Q: What does r²SCAN give for Cr2 Si6 V1 (#21)?
A: The incompressibility is 203 GPa.